Simulation summary

Within rev-vdW-DF2//r²SCAN+rVV10, the reaction [C2H3O2]* + Mo(CO)6 → [C2H3O2]Mo(CO)5* + CO at a full inhibitor layer of acetic acid (bound by AcOH + OH* → C2H3O2* + H2O; 5.4 per nm²), less one molecule per cell, on amorphous Al2O3 with 7.2 OH per nm² (1.11 nm² cell) (remark: not checked against measurements; one patch of a glass that a learned potential made; the reference layer relaxed to a lower form; the slab has a lower form) is found to have a transition-state energy (relative to the separated reactants) of 0.70 eV, an activation barrier (from the adsorbed state) of 1.26 eV, a reaction energy (from the separated reactants to the adsorbed products) of 0.28 eV and a reaction energy (from the separated reactants to the separated products) of 0.21 eV.
Within optB88-vdW//r²SCAN+rVV10, the reaction HfCl4 → HfCl3* + Cl* at a full inhibitor layer of iodoethane (bound by EtI → C2H5* + I*; 1.7 per nm²) on amorphous HfO2 with 6.7 OH per nm² (1.19 nm² cell) (remark: not checked against measurements; one patch of a glass that a learned potential made) is found to have a transition-state energy (relative to the separated reactants) of -0.70 eV, an activation barrier (from the adsorbed state) of 0.95 eV, a shift of the transition-state energy by the inhibitor (inhibited less uninhibited surface, each at its best site) of 1.30 eV and a reaction energy (from the separated reactants to the adsorbed products) of -1.18 eV.
The reaction Mo(MeCp)(CO)2(NO) → Mo(MeCp)(CO)(NO)* + CO (Mo(MeCp)(CO)2(NO) = dicarbonyl(methylcyclopentadienyl)(nitrosyl)molybdenum) at a full inhibitor layer of acetic acid (bound by AcOH + NH2* → C2H3O2* + NH3; 4.3 per nm²) on amorphous Si3N4 with 4.3 NH2 and 4.3 NH per nm² (1.16 nm² cell) was studied in rev-vdW-DF2//r²SCAN+rVV10 (remark: not checked against measurements; an unconfirmed saddle; its edge-sharing tetrahedra may be unusually reactive; one patch of a glass that a learned potential made; the slab has a lower form), where its transition-state energy (relative to the separated reactants) equals 2.02 eV, its activation barrier (from the adsorbed state) equals 2.77 eV and its shift of the transition-state energy by the inhibitor (inhibited less uninhibited surface, each at its best site) equals 1.49 eV.
The reaction O-H* + MoO2Cl2 → O-MoO2Cl* + HCl at a full inhibitor layer of 1,3-dimethylimidazol-2-ylidene (bound by IMe + H* → C5H9N2*; 0.7 per nm²) on a-SiO2 with a surface OH coverage of 4.1 per nm² (1.45 nm² supercell) was studied in optB88-vdW//r²SCAN+rVV10 (remark: not checked against measurements; one patch of a glass that a learned potential made; the slab has a lower form), where its transition-state energy (relative to the separated reactants) equals -0.28 eV, its activation barrier (from the adsorbed state) equals 1.14 eV and its reaction energy (from the separated reactants to the adsorbed products) equals -0.43 eV.
Within PBE0-D3(BJ) on r²SCAN+rVV10 geometries, the reaction Si-O + H2O → Si-OH + H-O of one molecule with one Si-O bond in a-Na2Si2O5 (one typical site, d(Si–O) = 1.56 Å, ∠Si–O–X = 112°, 113° and 144° to this bond, attacked Si coordination 4 O, leaving O coordination 1 Si + 3 Na) (remark: barely checked against measurements; a learned potential made the glass; other bonds change too; probably about 0.2 eV too low, to judge by coupled cluster on molecules; the search is unsure in glasses with a metal; the attacked bond doesn't fully break; includes a lasting rearrangement of the glass) is found to have a transition-state energy (relative to the free gas and the empty glass) of 1.14 eV.
Within rev-vdW-DF2//r²SCAN+rVV10, the reaction HfCl4 → HfCl3* + Cl* at a full inhibitor layer of 3-hexyne (bound by hexyne → C6H9* + ½ H2; 3.2 per nm²), less one molecule per cell, on bare Ru(0001) (1.57 nm² cell) (remark: not checked against measurements; the top may be a constrained point on the way into the layer) is found to have a transition-state energy (relative to the separated reactants) of -0.01 eV and a shift of the transition-state energy by the inhibitor (inhibited less uninhibited surface, each at its best site) of 2.32 eV.
Within r²SCAN+rVV10, the reaction [C4H9O3P]H* + MoO2Cl2 → [C4H9O3P]MoOCl2(OH)* at a full inhibitor layer of butylphosphonic acid (bound by BuPO3H2 → PC4H10O3* + ½ H2; 5.6 per nm²) on clean TiN(100) (1.78 nm² supercell) (remark: not checked against measurements; a higher saddle may lie on the way) is found to have a transition-state energy (relative to the separated reactants) of 1.78 eV and an activation barrier (from the adsorbed state) of 2.30 eV.
Within rev-vdW-DF2//r²SCAN+rVV10, the reaction [C2H3O2]* + Ru(EtCp)2 → EtCp* + [C2H3O2]Ru(EtCp) (Ru(EtCp)2 = bis(ethylcyclopentadienyl)ruthenium) at a full inhibitor layer of acetic acid (bound by AcOH + OH* → C2H3O2* + H2O; 3.4 per nm²), less one molecule per cell, on amorphous WO3 with 4.1 OH per nm² (a model of tungsten's native oxide) (1.46 nm² cell) (remark: not checked against measurements; a higher saddle may lie on the way; an inhibitor lifts off the surface, over an unknown barrier; from a constrained structure, not a true saddle; may be too low, as electrons probably enter the slab's coarsely sampled conduction band; one patch of a glass that a learned potential made) is found to have a transition-state energy (relative to the separated reactants) of 1.58 eV.
The reaction S-S + HF → S-F + H-S of one molecule with one S-S bond in a-GeS2 (at one 2.05 Å bond picked as typical, with the attacked S bonded to 1 S and 1 Ge, and the leaving S to 2 S at an angle of 107° to the bond) was studied in rev-vdW-DF2 on r²SCAN+rVV10 geometries (remark: barely checked against measurements; a learned potential made the glass; other bonds change too; probably about 0.2 eV too low, to judge by coupled cluster on molecules; the highest of 2 saddles; a higher saddle may lie on the way), where its transition-state energy (relative to the free gas and the empty glass) equals 2.14 eV and its activation barrier (from the molecule's lowest state beside the bond) equals 2.46 eV.
Within rev-vdW-DF2 on r²SCAN+rVV10 geometries, the reaction Si-C + HF → Si-F + H-C of one molecule with one Si-C bond in hydrogenated amorphous silicon carbon nitride (SiCN:H) with 39 at.% H (model composition Si36N22C28H54) (for one 1.89 Å bond chosen to give a low-energy product, with 1 H, 1 N and 2 C around the Si under attack and 1 H plus 3 Si around the leaving C, at 90°, 110° and 146° to the bond) (remark: barely checked against measurements; the glass is a bond-switching model; probably about 0.2 eV too low, to judge by coupled cluster on molecules) is found to have a transition-state energy (relative to the free gas and the empty glass) of 0.59 eV and an activation barrier (from the molecule's lowest state beside the bond) of 0.91 eV.
Within r²SCAN on r²SCAN+rVV10 geometries, the reaction Si-O + H2O → Si-OH + H-O of one molecule with one Si-O bond in CH2-bridged OSG (SiCOH) with CH2 at 25% of the bridging sites (modeled as Si32C16O48H32) (mean from a sample of 3 typical bonds) (remark: barely checked against measurements; the glass is a bond-switching model; probably about 0.2 eV too low, to judge by coupled cluster on molecules) is found to have a transition-state energy (relative to the free gas and the empty glass) of 1.59 eV and an activation barrier (from the molecule's lowest state beside the bond) of 1.96 eV.
The reaction Hf(OtBu)4 → C16H35HfO4* + H* (by C-H scission; Hf(OtBu)4 = tetrakis(tert-butoxo)hafnium) at a full inhibitor layer of pyridine (bound by pyridine → C5H4N* + ½ H2; 4.7 per nm²) on bare Cu(111) slab (1.48 nm² supercell) was studied in r²SCAN+rVV10 (remark: not checked against measurements; a higher saddle may lie on the way; the inhibitors move aside, over an unknown barrier), where its transition-state energy (relative to the separated reactants) equals 2.41 eV, its activation barrier (from the adsorbed state) equals 3.29 eV and its shift of the transition-state energy by the inhibitor (inhibited less uninhibited surface, each at its best site) equals 2.75 eV.
The reaction B-O + NH3 → B-NH2 + H-O of one molecule with one B-O bond in borosilicate glass with an atomic ratio B:Si = 4:15 (modeled as Si30B8O72) (lowest of all such bonds tested) was studied in PBE0-D3(BJ) on r²SCAN+rVV10 geometries (remark: barely checked against measurements; the glass is a bond-switching model; probably about 0.2 eV too low, to judge by coupled cluster on molecules), where its transition-state energy (relative to the free gas and the empty glass) equals 0.32 eV.
Within rev-vdW-DF2//r²SCAN+rVV10, the reaction Ru(PhEt)(Et-chd) → Ru(PhEt)* + Et-chd (Ru(PhEt)(Et-chd) = (1-ethyl-1,4-cyclohexadiene)(ethylbenzene)ruthenium) on Cu2O(100) with 5.6 bridging OH per nm² (a model of copper's native oxide) (1.43 nm² cell) (remark: r2SCAN+rVV10 missed its lab check on barriers; a higher saddle may lie on the way; a lower path may exist) is found to have a transition-state energy (relative to the separated reactants) of 1.63 eV.
Within r²SCAN+rVV10, the reaction Si-O + NH3 → Si-NH2 + H-O of one molecule with one Si-O bond in amorphous Si40O70 cell representing SiOₓ at x = 1.75 (attack on Si bonded to 4 O, cleaving one 1.63 Å bond to O that bridges 2 Si at 139°, site chosen for low product energy) (remark: barely checked against measurements; the glass is a bond-switching model; probably about 0.2 eV too low, to judge by coupled cluster on molecules) is found to have a transition-state energy (relative to the free gas and the empty glass) of 0.55 eV and an activation barrier (from the molecule's lowest state beside the bond) of 0.97 eV.
Within optB88-vdW//r²SCAN+rVV10, the reaction [CH3O3S]* + Mo(CO)6 → [CH3O3S]Mo(CO)5* + CO at a full inhibitor layer of methanesulfonic acid (bound by MeSO3H → CH3SO3* + ½ H2; 5.9 per nm²) on bare Mo(110) slab (1.54 nm² supercell) (remark: not checked against measurements) is found to have a transition-state energy (relative to the separated reactants) of 0.81 eV, an activation barrier (from the adsorbed state) of 1.39 eV, a reaction energy (from the separated reactants to the adsorbed products) of 0.04 eV and a reaction energy (from the separated reactants to the separated products) of 0.24 eV.
The reaction Ru(tmm)(CO)3 → C7H5O3Ru* + H* (by C-H scission; Ru(tmm)(CO)3 = tricarbonyl(trimethylenemethane)ruthenium) at a full inhibitor layer of butylphosphonic acid (bound by BuPO3H2 → PC4H10O3* + ½ H2; 5.4 per nm²) on bare W(110) slab (1.48 nm² supercell) was studied in rev-vdW-DF2//r²SCAN+rVV10 (remark: not checked against measurements; from a constrained structure, not a true saddle; the inhibitors move aside, over an unknown barrier), where its transition-state energy (relative to the separated reactants) equals 4.92 eV, its activation barrier (from the adsorbed state) equals 5.29 eV and its shift of the transition-state energy by the inhibitor (inhibited less uninhibited surface, each at its best site) equals 9.92 eV.
Within HSE06-D3(BJ)//r²SCAN+rVV10, the reaction Ru(EtCp)2 → C14H17Ru* + H* (by C-H scission; Ru(EtCp)2 = bis(ethylcyclopentadienyl)ruthenium) at a full inhibitor layer of butanethiol (bound by BuSH + OH* → C4H9S* + H2O; 5.7 per nm²) on wurtzite CoO(0001) with 5.7 bridging OH per nm² (a model of cobalt's native oxide) (1.40 nm² cell) (remark: not checked against measurements; from a constrained structure, not a true saddle) is found to have a transition-state energy (relative to the separated reactants) of 6.33 eV, an activation barrier (from the adsorbed state) of 6.80 eV and a shift of the transition-state energy by the inhibitor (inhibited less uninhibited surface, each at its best site) of 6.18 eV.
The reaction Ti-O + HF → Ti-F + H-O of one molecule with one Ti-O bond in amorphous TiO2 (at one 1.88 Å bond picked for a low transition state, with the attacked Ti bonded to 6 O, and the leaving O to 3 Ti at angles of 94° and 131° to the bond) was studied in r²SCAN+rVV10 (remark: barely checked against measurements; a learned potential made the glass; probably about 0.2 eV too low, to judge by coupled cluster on molecules; the search is unsure in glasses with a metal; the attacked bond doesn't fully break; a higher saddle may lie on the way), where its transition-state energy (relative to the free gas and the empty glass) equals -0.13 eV and its activation barrier (from the molecule's lowest state beside the bond) equals 0.27 eV.
The reaction O-H* + Ru(tmm)(CO)3 → O-Ru(CO)3(tmm·H)* (Ru(tmm)(CO)3 = tricarbonyl(trimethylenemethane)ruthenium) at a full inhibitor layer of acetylacetone (enol) (bound by Hacac + OH* → C5H7O2* + H2O; 3.1 per nm²) on amorphous Ta2O5 with 4.7 OH per nm² (1.27 nm² cell) was studied in r²SCAN+rVV10 (remark: not checked against measurements; one patch of a glass that a learned potential made; the slab has a lower form), where its transition-state energy (relative to the separated reactants) equals 1.20 eV, its activation barrier (from the adsorbed state) equals 1.92 eV, its shift of the transition-state energy by the inhibitor (inhibited less uninhibited surface, each at its best site) equals 0.94 eV and its reaction energy (from the separated reactants to the adsorbed products) equals 0.04 eV.
The reaction P-O + HF → P-F + H-O of one molecule with one P-O bond in Si32P4O74 model of phosphosilicate glass with one phosphorus atom per eight silicon atoms (attack on P in one PO4 unit, breaking a representative 1.56 Å bond to the O that bridges 1 P and 1 Si at 143°) was studied in r²SCAN+rVV10 (remark: barely checked against measurements; the glass is a bond-switching model; other bonds change too; probably about 0.2 eV too low, to judge by coupled cluster on molecules; the highest of 3 saddles; the H passes by way of another atom; a higher saddle may lie on the way), where its transition-state energy (relative to the free gas and the empty glass) equals 0.84 eV and its activation barrier (from the molecule's lowest state beside the bond) equals 1.49 eV.
Within HSE06-D3(BJ)//r²SCAN+rVV10, the reaction O-H* + HfCl4 → O-HfCl3* + HCl on hydroxylated monoclinic ZrO2(-111), with 4.5 bridging OH per nm² (1.33 nm² cell) (remark: r2SCAN+rVV10 missed its lab check on barriers; a higher saddle may lie on the way; an unconfirmed saddle; the saddle covers only part of the step; the saddle may be that of another motion) is found to have a transition-state energy (relative to the separated reactants) of -2.81 eV.
Within r²SCAN+rVV10, the reaction [C4H9S]* + Hf(NMe2)4 → NMe2* + [C4H9S]Hf(NMe2)3 (Hf(NMe2)4 = tetrakis(dimethylamido)hafnium) at a full inhibitor layer of butanethiol (bound by BuSH → C4H9S* + H*; 5.1 per nm²), less one molecule per cell, on bare TiSi2(001) in the C54 phase (1.57 nm² supercell) (remark: not checked against measurements; from a constrained structure, not a true saddle; the slab has a lower form; the true top may be higher) is found to have a transition-state energy (relative to the separated reactants) of 1.34 eV and an activation barrier (from the adsorbed state) of 2.03 eV.
The reaction [C2H5O]* + MoO2Cl2 → Cl* + [C2H5O]MoO2Cl* at a full inhibitor layer of ethanol (bound by EtOH → C2H5O* + ½ H2; 5.4 per nm²), less one molecule per cell, on bare Co(0001) slab (1.47 nm² supercell) was studied in rev-vdW-DF2//r²SCAN+rVV10 (remark: not checked against measurements; a lower path may exist; the reference layer relaxed to a lower form; the top may be a constrained point on the way into the layer), where its transition-state energy (relative to the separated reactants) equals -0.15 eV.
The reaction Al-O + H2O → Al-OH + H-O of one molecule with one Al-O bond in amorphous Zr2Al2O7 (at one 2.08 Å bond picked as typical, with the attacked Al bonded to 5 O, and the leaving O to 2 Al and 2 Zr at angles of 91°, 94° and 109° to the bond) was studied in r²SCAN on r²SCAN+rVV10 geometries (remark: barely checked against measurements; a learned potential made the glass; other bonds change too; probably about 0.2 eV too low, to judge by coupled cluster on molecules; the search is unsure in glasses with a metal), where its transition-state energy (relative to the free gas and the empty glass) equals 1.83 eV and its activation barrier (from the molecule's lowest state beside the bond) equals 0.69 eV.
The reaction Si-F + H2 → Si-H + HF of one molecule with one Si-F bond in Si36F8O68 model of FSG (SiOF) containing 7 atom % F (at one Si–F bond of length 1.58 Å chosen for an energetically low product, with nearest neighbours 1 F and 3 O for the attacked atom and 1 Si for the leaving atom) was studied in r²SCAN+rVV10 (remark: barely checked against measurements; the glass is a bond-switching model; probably about 0.2 eV too low, to judge by coupled cluster on molecules), where its transition-state energy (relative to the free gas and the empty glass) equals 2.80 eV and its activation barrier (from the molecule's lowest state beside the bond) equals 2.73 eV.
The reaction Si-N + H2 → Si-H + H-N of one molecule with one Si-N bond in a-SiBCN containing 8 at.% H (Si28B24N54C8H10 cell) (one typical site: 1.75 Å bond, attacked Si with 4 N neighbors, leaving N with 1 B and 2 Si neighbors, angles to the bond 109° and 129°) was studied in r²SCAN+rVV10 (remark: barely checked against measurements; the glass is a bond-switching model; this glass's gap and easiest reactions may be those of defects; probably about 0.2 eV too low, to judge by coupled cluster on molecules; the attacked bond doesn't fully break), where its transition-state energy (relative to the free gas and the empty glass) equals 2.98 eV and its activation barrier (from the molecule's lowest state beside the bond) equals 2.64 eV.